When NbO$_4$Sn [C2/c] is calculated with HSE, the enthalpy of formation is -2.2 eV/atom.